First-principles data

bare (001) face of tetragonal W2N adopting the β-Mo2N structure, ordered monolayer of the thiol C18H38S (R-SH → RS* + ½ H2, R = octadecyl), surface density 5.46 molecules per nm², 1 in each cell by optB88-vdW on rev-vdW-DF2 geometries (remark: this kind of calculation missed its lab check; such changes were mostly too negative; noisy by about 0.05 eV) → WF shift vs. uncoated substrate -0.86 eV
bare Au(111) surface, ordered monolayer of the sulfonic acid C18H38O3S (R-SO3H → RSO3* + ½ H2, R = octadecyl), surface density 3.43 molecules per nm², 1 in each cell by r2SCAN+rVV10 on rev-vdW-DF2 geometries (remark: this kind of calculation missed its lab check; such changes were mostly too negative; without the herringbone reconstruction) → WF shift vs. uncoated substrate 0.87 eV
bare TiN(100), ordered monolayer of the alkyne C12H5F17 (R-C≡CH → RCC* + ½ H2, R = 1H,1H,2H,2H-perfluorodecyl), 3.2 molecules per nm², 2 per cell by r2SCAN+rVV10 on rev-vdW-DF2 geometries (remark: this kind of calculation missed its lab check; such changes were mostly too negative) → WF shift vs. uncoated substrate 2.41 eV
rutile SnO2, clean (110) surface, ordered monolayer of the phosphonic acid C11H25O3P (R-PO(OH)2 → RPO3H* + H*, R = undecyl, H* on a surface anion), surface density 3.11 molecules per nm², 2 in each cell by optB88-vdW on rev-vdW-DF2 geometries (remark: this kind of calculation missed its lab check; sensitive to the slab's thickness; such changes were mostly too negative; a proton has passed between the heads, so the equation gives their average form) → work function change upon coating (vacuum level shift, no band bending) -1.33 eV
bare NiAl(110), ordered monolayer of C6H6O (R-OH → RO* + ½ H2, R = phenyl), 4.33 molecules per nm², 2 per cell by rev-vdW-DF2 (remark: this kind of calculation missed its lab check; such changes were mostly too negative) → WF shift vs. uncoated substrate -1.35 eV
clean β-Ga2O3 (010) surface, ordered monolayer of the phosphonic acid C18H39O3P (R-PO(OH)2 → RPO3H* + H*, R = octadecyl, H* on a surface anion), surface density 2.91 molecules per nm², 2 in each cell by rev-vdW-DF2 (remark: this kind of calculation missed its lab check; such changes were mostly too negative; protons moved, so the layer isn't quite the equation's product; includes a rearrangement of the surface) → work function change upon coating (vacuum level shift, no band bending) -1.07 eV
bare RuAl(110), ordered monolayer of the alkyne C8H6 (R-C≡CH → RCC* + ½ H2, R = phenyl), 3.19 molecules per nm², 2 per cell by optB88-vdW on rev-vdW-DF2 geometries (remark: this kind of calculation missed its lab check; r2SCAN+rVV10's magnetism here may be an artefact; such changes were mostly too negative; noisy by about 0.05 eV) → WF shift vs. uncoated substrate -1.02 eV
bare Ag(111) surface, ordered monolayer of the alcohol C4H10O (R-OH → RO* + ½ H2, R = butyl), surface density 3.97 molecules per nm², 2 in each cell by BEEF-vdW on rev-vdW-DF2 geometries (remark: this kind of calculation missed its lab check; such changes were mostly too negative) → WF shift vs. uncoated substrate -0.58 eV